Q: What does r2SCAN+D3(BJ) give for C12H4F4Cl2Se2 (P-1) (-1% uniaxial strain along [010]) (remark: doubtful)?
A: The hole mass (harmonic mean over directions) is 1.030 m_e.